[MACE-MPA-0 (machine-learned potential)] ZrGeO4 (space group Cmmm, No. 65): formation energy per atom = -2.6 eV per atom
[rigid-ion Morse (force field)] ordered Zn2Sn0.5Si0.5O4 (space group I-4, No. 82): C44 = 48.92 GPa, Hill-averaged Poisson ratio = 0.375, longitudinal acoustic velocity (polycrystalline average) = 5.668 km/s, speed of sound (shear waves, polycrystal) = 2.537 km/s, Debye temperature derived from elastic moduli = 368.3 K